amorphous InGaZnO4, O atom (neighbours Ga at 1.83 Å (which has 4 O), Zn at 1.91 Å (3 O), In at 2.03 Å (3 O); 2.98 Å from the defect) at an O vacancy holding one H (charge 0; as H on metal; the missing O was bonded to 3 In and 1 Zn; nearest metals In at 2.1 Å, Zn at 2.3 Å, In at 2.5 Å, In at 2.8 Å and Ga at 3.0 Å)
functional: r²SCAN
remark: not checked against measurements; a learned potential made the glass; this form is never the stable one in HSE06
Fermi contact coupling A_iso of ¹⁷O: -37.5 MHz
principal value of A(¹⁷O) with the smallest magnitude: -25.0 MHz
¹⁷O hyperfine coupling A_yy (intermediate-magnitude principal value): -25.3 MHz
largest-magnitude principal component of the oxygen-17 hyperfine interaction: -62.1 MHz